Task: estimate the HSE06 on r²SCAN+rVV10 geometries result for a 5-layer stack of WS2 in AbA BcB CbC BaB AcA stacking (sites lettered from the bottom, anions in capitals) (remark: not checked against measurements).
Answer: CBM at K vs. vacuum (top surface) -3.946 eV, wavefunction weight on layer 1 from the bottom at the conduction band edge Ec 100 %, wavefunction weight on layer 2 from the bottom at the conduction band edge Ec 0.00 %, wavefunction weight on layer 3 from the bottom at the conduction band edge Ec 0.00 %, wavefunction weight on layer 4 from the bottom at the conduction band edge Ec 0.00 % and wavefunction weight on layer 5 from the bottom at the conduction band edge Ec 0.00 %

Task: estimate the HSE06 on r²SCAN+rVV10 geometries result for a 5-layer stack of BN in Ab Bc Cb Bc Ab stacking (sites lettered from the bottom, anions in capitals) (remark: not checked against measurements).
Answer: conduction band minimum at M relative to the top vacuum level -1.179 eV, wavefunction weight on layer 1 from the bottom at the conduction band edge Ec 6 %, wavefunction weight on layer 2 from the bottom at the conduction band edge Ec 23 %, wavefunction weight on layer 3 from the bottom at the conduction band edge Ec 41 %, wavefunction weight on layer 4 from the bottom at the conduction band edge Ec 23 % and wavefunction weight on layer 5 from the bottom at the conduction band edge Ec 6 %

Q: What does r²SCAN+rVV10 give for a 5-layer stack of MoS2 in AbA BaB CbC BcB CbC stacking (registry given bottom first, anions in caps) (remark: not checked against measurements)?
A: The conduction band edge at a fraction 0.53 of the path from Γ to K with respect to the vacuum level above the slab is -4.404 eV, the wavefunction weight on layer 1 from the bottom at the conduction band edge Ec is 4 %, the wavefunction weight on layer 2 from the bottom at the conduction band edge Ec is 13 %, the wavefunction weight on layer 3 from the bottom at the conduction band edge Ec is 33 %, the wavefunction weight on layer 4 from the bottom at the conduction band edge Ec is 36 % and the wavefunction weight on layer 5 from the bottom at the conduction band edge Ec is 14 %.

Q: What does rev-vdW-DF2 with spin-orbit coupling give for a 5-layer stack of WSe2 in AbA BcB AbA BaB AcA stacking (sites lettered from the bottom, anions in capitals) (remark: not checked against measurements)?
A: The conduction band edge at a fraction 0.56 of the path from Γ to K with respect to the vacuum level above the slab is -4.133 eV, the wavefunction weight on layer 1 from the bottom at the conduction band edge Ec is 14 %, the wavefunction weight on layer 2 from the bottom at the conduction band edge Ec is 28 %, the wavefunction weight on layer 3 from the bottom at the conduction band edge Ec is 43 %, the wavefunction weight on layer 4 from the bottom at the conduction band edge Ec is 13 % and the wavefunction weight on layer 5 from the bottom at the conduction band edge Ec is 2 %.